formula	symmetry	method	result
Sr2Cu3ZnGa4	P-4m2, #115	r²SCAN	unscreened plasma frequency 5.49 eV; rms electron group velocity at EF 7.03 ×10⁵ m/s; ρ·λ 11.9 ×10⁻¹⁶ Ω m²; min. plasma freq. 4.26 eV; Drude plasma energy (maximum over directions) 6.01 eV; electrical resistivity times electron mean free path (ρ·λ) for transport along the best axis 9.74 ×10⁻¹⁶ Ω m²
Li2OsBr6	P-31m	r2SCAN+rVV10	average QTAIM charge of Li 0.90 e; average QTAIM charge of Os 1.14 e; average QTAIM charge of Br -0.49 e
Hf2MnCo	P4/mmm	r²SCAN	net magnetization 0.0 Bohr magnetons per atom
CoRuRh4	Pmmm, #47	r²SCAN	largest spin magnetic moment in an atom-centered sphere 2.16 Bohr magnetons
Ta3RuAl2C	Fd-3m, #227	r²SCAN	colour parameter L* 78; CIE a* -1; b* (CIELAB color) 2; C*ab 2
BaMg2IrGe	P4/mmm, #123	r²SCAN	small-sphere absorption in water over the 400–700 nm range 14 μm²/μm³; small-sphere absorption in water over the 700–1350 nm range 5.3 μm²/μm³
C24H24MnN6O10	P-1	r2SCAN+rVV10 shifted to the HSE06 gap	refractive index at 589 nm for light polarized at 17° to a 1.55; n(589 nm) at 39° from the b axis 1.85; n (λ = 589 nm, E at 22° to c) 1.91
double perovskite La2CoMnO6	P21/c, #14	r2SCAN+U	mean Co spin moment together with the spin it induces in its surroundings 3 Bohr magnetons; mean Mn spin moment together with the spin it induces in its surroundings 3 Bohr magnetons
C8H11N5O3	P-1, #2	r2SCAN+rVV10 shifted to the HSE06 gap	refractive index at 589 nm for light polarized at 39° to a 1.48; n (λ = 589 nm, E at 45° to c) 1.87; index of refraction at 589 nm along another principal axis inclined at 45° to c 1.96
Li7PaO6	P1, #1	r²SCAN	calculated lowest direct bandgap including spin-orbit interaction 3.74 eV
VMn2CoIr2Ga2	P-4m2, #115	r²SCAN	electric field gradient Vzz at Ga 1.21 ×10²¹ V/m²; asymmetry parameter η of the Ga EFG tensor 0.87; magnitude of e²qQ/h at the Ga site 5.01 MHz; maximum gallium nuclear quadrupole resonance (NQR) frequency 2.80 MHz
InGa	P21/m, #11	r²SCAN	electric field gradient Vzz at In 3.26 ×10²¹ V/m²; asymmetry parameter η of the In EFG tensor 0.84; magnitude of e²qQ/h at the In site 60.8 MHz; maximum indium nuclear quadrupole resonance (NQR) frequency 9.53 MHz; electric field gradient Vzz at Ga -2.56 ×10²¹ V/m²; asymmetry parameter η of the Ga EFG tensor 0.99
LaMg8Cu4	I4/mmm, #139	r²SCAN	elastic shear modulus 23.5 GPa; modulus of elasticity in tension 62.1 GPa; transverse contraction ratio 0.32; volumetric mass density 3.96 g cm⁻³; B 57.6 GPa; AU 1.4
Hf4CoZn3	P4/mmm, #123	r²SCAN	unscreened plasma frequency 2.54 eV; rms electron group velocity at EF 2.49 ×10⁵ m/s; ρ·λ 22.5 ×10⁻¹⁶ Ω m²; min. plasma freq. 2.01 eV; Drude plasma energy (maximum over directions) 2.77 eV; electrical resistivity times electron mean free path (ρ·λ) for transport along the best axis 19.7 ×10⁻¹⁶ Ω m²
C13H16Ru	P-1, #2	r2SCAN+rVV10	B/G 1.97; speed of longitudinal sound waves 3.46 km/s; sound velocity vT (shear mode) 1.91 km/s; average acoustic velocity 2.12 km/s; Debye temperature 314 K; minimum phonon thermal conductivity 1.0 W/(m K)
VFeIrGa	F-43m, #216	r²SCAN	real part of the dielectric function at 633 nm 4.3; absorptive part ε2 of the complex permittivity for 633 nm light 29